First-principles data

Compound  Space group  Case  Method  Result
WTa7C6Si2  No. 8  under uniaxial strain of +1.6% in the [001] direction, other dimensions fixed  PBE  avg. NN distance rNN 2.164 angstrom; min. Si–1NN distance 2.152 angstrom; maximum first-shell Si–neighbour separation r_max 2.621 angstrom
Al3Au3Hf2  No. 38  lattice parameters set to Hf2Au3Ga3 values  PBEsol  avg. NN distance rNN 2.780 angstrom; average distance from the Al site to its 12 nearest neighbors 2.898 angstrom
VTiSi4  No. 38  +3.6% (001) biaxial strain, out-of-plane dimension fixed  PBEsol  avg. NN distance rNN 2.537 angstrom; min. Ti–1NN distance 2.631 angstrom; maximum first-shell Ti–neighbour separation r_max 2.811 angstrom
K4Na4SiGe3As8  C2  -3.6% biaxial strain in the (001) plane, other dimensions held  PBE  avg. NN distance rNN 2.703 angstrom; min. As–1NN distance 2.385 angstrom; maximum first-shell As–neighbour separation r_max 2.479 angstrom
WNbS4  -  two-dimensional structure, in-plane strain: +1.2%, biaxial  PBE  avg. NN distance rNN 2.439 angstrom; distance between the outermost atomic planes 3.111 angstrom; min. Nb–1NN distance 2.467 angstrom; maximum first-shell Nb–neighbour separation r_max 2.498 angstrom
MnFePtCo5  Pmmm  +2% uniaxial strain along [010], other dimensions held  PBE  avg. NN distance rNN 2.495 angstrom; min. Pt–1NN distance 2.578 angstrom; maximum first-shell Pt–neighbour separation r_max 2.631 angstrom
PbCl2 (lead dichloride)  -  two-dimensional structure, in-plane strain: +1.5%, biaxial  PBEsol  avg. NN distance rNN 2.902 angstrom; distance between the outermost atomic planes 2.900 angstrom; min. Pb–1NN distance 2.902 angstrom; maximum first-shell Pb–neighbour separation r_max 2.902 angstrom
NiPtGeSi  No. 11  under uniaxial strain of +3% in the [010] direction, other dimensions fixed  r2SCAN  avg. NN distance rNN 2.383 angstrom; min. Pt–1NN distance 2.417 angstrom; maximum first-shell Pt–neighbour separation r_max 2.949 angstrom
SnSe2 (tin(IV) selenide)  No. 227  lattice parameters set to SnS2 values  PBEsol  avg. NN distance rNN 2.666 angstrom; average distance from the Se site to its 3 nearest neighbors 2.666 angstrom
Sn2SO  -  two-dimensional structure, in-plane strain: -1%, biaxial  PBEsol  avg. NN distance rNN 2.262 angstrom; distance between the outermost atomic planes 2.796 angstrom; min. S–1NN distance 2.567 angstrom; maximum first-shell S–neighbour separation r_max 2.614 angstrom
Al3In3N4P2  No. 8  lattice parameters set to Ga3Al3N4P2 values  PBEsol  avg. NN distance rNN 1.979 angstrom; mean first-shell distance at the In site 2.202 angstrom
ordered Ge0.5Sn0.5O2  No. 115  lattice parameters set to ZrSnO4 values  PBE  avg. NN distance rNN 2.012 angstrom; average distance from the Ge site to its 4 nearest neighbors 1.987 angstrom
Sn2S2SeTe  P3m1  on the lattice of Mo2S2SeTe  rVV10  avg. NN distance rNN 2.704 angstrom; average distance from the Sn site to its 6 nearest neighbors 2.809 angstrom
TaNbC2  Cm  -4.5% uniaxial strain along [100], other dimensions held  PBE  avg. NN distance rNN 2.198 angstrom; min. C–1NN distance 2.190 angstrom; maximum first-shell C–neighbour separation r_max 2.233 angstrom
InCuS2  P3m1  on the lattice of ScCuS2  PBEsol  avg. NN distance rNN 2.272 angstrom; average distance from the In site to its 6 nearest neighbors 2.601 angstrom
La5Pb3  P63/mcm  on the lattice of La5Sn3  PBE  avg. NN distance rNN 3.312 angstrom; average distance from the Pb site to its 11 nearest neighbors 3.581 angstrom
Ge2S2TeSe  -  two-dimensional structure, in-plane strain: +1.6%, biaxial  LDA  avg. NN distance rNN 2.463 angstrom; distance between the outermost atomic planes 3.245 angstrom; min. Ge–1NN distance 2.362 angstrom; maximum first-shell Ge–neighbour separation r_max 2.723 angstrom
Pb2P2S7  C2  +1% uniaxial strain along [001], other dimensions held  PBEsol  avg. NN distance rNN 2.186 angstrom; min. P–1NN distance 1.996 angstrom; maximum first-shell P–neighbour separation r_max 2.155 angstrom
Sn4S2SeTe  No. 65  lattice parameters set to Pb4S2SeTe values  PBEsol  avg. NN distance rNN 3.013 angstrom; average distance from the Sn site to its 6 nearest neighbors 3.046 angstrom
Zn2P2O7 (zinc diphosphate)  No. 12  lattice parameters set to Zn2As2O7 values  PBE  avg. NN distance rNN 1.663 angstrom; average distance from the P site to its 4 nearest neighbors 1.571 angstrom
Sn2Sb2Se5  No. 8  under uniaxial strain of -3% in the [100] direction, other dimensions fixed  r2SCAN  avg. NN distance rNN 2.753 angstrom; min. Se–1NN distance 2.664 angstrom; maximum first-shell Se–neighbour separation r_max 3.181 angstrom
HfTiSe3Te  -  sheet  PBEsol  avg. NN distance rNN 2.604 angstrom; distance between the outermost atomic planes 3.446 angstrom; lattice parameter a 3.616 angstrom; b-axis lattice constant 6.314 angstrom; average distance from the Hf site to its 6 nearest neighbors 2.703 angstrom
Au5Ag  P2/m  +2.4% biaxial strain in the (001) plane, other dimensions held  PBE  avg. NN distance rNN 2.930 angstrom; min. Ag–1NN distance 2.926 angstrom; maximum first-shell Ag–neighbour separation r_max 3.030 angstrom
Mn3GaN (manganese gallium nitride)  No. 221  +1.8% [110]/[001] shear strain  PBE  avg. NN distance rNN 2.039 angstrom; min. Mn–1NN distance 1.886 angstrom; maximum first-shell Mn–neighbour separation r_max 1.886 angstrom
TaN  P63/mmc  on the lattice of MoN  PBEsol  avg. NN distance rNN 2.153 angstrom; average distance from the Ta site to its 6 nearest neighbors 2.162 angstrom
NaMnO2 (sodium manganese(III) oxide)  No. 13  -2.4% (010) biaxial strain, out-of-plane dimension fixed  PBEsol  avg. NN distance rNN 1.996 angstrom; min. Na–1NN distance 2.299 angstrom; maximum first-shell Na–neighbour separation r_max 2.350 angstrom
Mo2TiS4Se2  -  two-dimensional structure, lattice parameters set to TiSn2S4Se2 values  PBE  avg. NN distance rNN 2.450 angstrom; distance between the outermost atomic planes 3.300 angstrom; average distance from the Mo site to its 6 nearest neighbors 2.556 angstrom
SnBiSbS4  R3m  on the lattice of SnBiSbSe4  rev-vdW-DF2  avg. NN distance rNN 2.782 angstrom; mean first-shell distance at the S site 2.845 angstrom
Al3Zr10Sb3  No. 189  +2.4% (0001) biaxial strain, out-of-plane dimension fixed  PBE  avg. NN distance rNN 2.907 angstrom; min. Sb–1NN distance 2.968 angstrom; maximum first-shell Sb–neighbour separation r_max 3.415 angstrom
Cd2AsBr  No. 156  lattice parameters set to Cd2AsI values  PBE+D3(BJ)  avg. NN distance rNN 2.667 angstrom; average distance from the Br site to its 4 nearest neighbors 3.063 angstrom
ordered HgSe0.5Te0.5  No. 156  lattice parameters set to Cd2SeTe values  PBEsol  avg. NN distance rNN 2.682 angstrom; average distance from the Hg site to its 4 nearest neighbors 2.725 angstrom
CsB2C6  No. 38  under uniaxial strain of +1.6% in the [010] direction, other dimensions fixed  PBE  avg. NN distance rNN 1.670 angstrom; min. C–1NN distance 1.426 angstrom; maximum first-shell C–neighbour separation r_max 1.546 angstrom